PET-OMat-S (machine-learned potential) predicts that orthorhombic HfVZrCrN₄ in Pmm2, orthorhombic has a Debye temperature (elastic) of 571.0 K.

GGA-PBEsol predicts that the (101̄0) surface of hexagonal PdNi₅ in P6̄2m, hexagonal (7.5 Å slab) has a surface formation energy of 2.49 J/m².